copper metasilicate (space group Pmma), +1% biaxial (001) strain at constant perpendicular cell length by rVV10 (remark: not the ground state) -> maximum site-projected spin moment 0.665 μB, ΔE vs. the undeformed cell 1.516 meV/atom, average in-plane normal stress (+ tensile, − compressive) 2.022 GPa
Na3CrH6 (space group R-3) by revTPSS -> maximum site-projected spin moment 2.903 μB
MnPbO3 (space group R-3) by optB88-vdW -> maximum site-projected spin moment 2.572 μB
Co3PtN (space group Pm-3m) by HSE12 -> maximum site-projected spin moment 2.033 μB
ErWO4 (space group Cmmm) by DFT (PBEsol) -> maximum site-projected spin moment 2.650 μB
Rb2MnI4 (space group I4/mmm) by DFT-LDA -> maximum site-projected spin moment 4.134 μB
Ba2RuAlO6 (space group Fm-3m), +1.5% shear strain between [110] and [001] by v2-sregTM (remark: not the ground state) -> maximum site-projected spin moment 1.828 μB
NiC2N2SeS (space group Cm) by N12-SX -> maximum site-projected spin moment 1.519 μB